Calculated properties

## CoNi2Ga2Ge (space group Cmmm)
r2SCAN results
formation energy per atom: -0.26 eV/atom

## TeSe2 (space group C2)
r2SCAN+rVV10 results
formation energy per atom: -0.01 eV/atom